Simulation summary

Formula  Space group  Functional  Remark  Result
Co3C2  P-3m1  r2SCAN meta-GGA  the magnetic order is undecided  maximum atomic magnetic moment μ_max 2.00 μB; volume magnetization μ0M 0.00 T; spin polarization ratio at the Fermi energy (absolute value) 0.00 %; energy gain of the FM state over the most stable alternative spin configuration 0.0 meV per magnetic atom
mercury nickel oxide (HgNiO2)  P6_3/mmc, hexagonal  r2SCAN+U  -  maximum atomic magnetic moment μ_max 1.69 μB; volume magnetization μ0M 0.00 T; energy gain of the FM state over the most stable alternative spin configuration -12 meV per magnetic atom